DFT results

compound; symmetry; functional; result
tetragonal Ti-V-Cr compound TiV2Cr; P4/mmm, No. 123; r²SCAN; energy of formation 0.09 eV per atom
CsTiTe2; C2/c; HSE; mean distance from Te to its 2 nearest neighbours 2.667 Å